DFT results

We ran B3LYP-D4/C-PCM on the intermediate in the aqueous oxidation of the Ge-Ge bond of Ge(GeH3)2(OH)-GeH3 (a cluster model of germanium) by H2O2 with HF (3 further explicit waters, etchant at 1 mol/L, its parts already together, multistep oxidation; at this point: adduct) and found that its Ge-Ge distance (bond to the leaving group) is 2.443 Å.
When the second transition state in the aqueous cleavage of the Ge-Ge bond of GeH(OH)2-GeH3 (a cluster model of germanium) by acid hydrolysis with H3O⁺ (3 further explicit waters, etchant at 1 mol/L, direct path with no adduct; at this point: 2 H transfers) is calculated with B3LYP-D4/C-PCM, the Ge-Ge distance (bond to the leaving group) is 4.252 Å and the magnitude of the imaginary frequency is 577 cm-1.
We ran B3LYP-D4/C-PCM on the transition state in the aqueous oxidation of the Ge-Ge bond of GeH(GeH3)2-GeH3 (a cluster model of germanium) by peracetic acid (3 further explicit waters, etchant at 1 mol/L, one-step oxidation; at this point: 2 Ge-O bonds form, Ge-Ge breaks, O-O breaks and H transfer) and found that its Ge-Ge distance (bond to the leaving group) is 2.582 Å, its magnitude of the imaginary frequency is 522 cm-1, its Ge-O distance (forming bond) is 2.421 Å and its angle between the forming bond and the bond to the leaving group is 58 degrees.